1. PbAl2ZrO6 (lead aluminum zirconium oxide) (space group Amm2, no. 38): DFT (r2SCAN) harmonic average of the effective mass of holes over crystal directions 1.275 m₀, median of the energy distribution of optical transitions 8.040 eV
2. BaSrBi4O12 (barium strontium bismuth oxide) (space group C2/m, no. 12), -0.8% (001) biaxial strain: mBJ (remark: doubtful) harmonic average of the effective mass of holes over crystal directions 4.535 m₀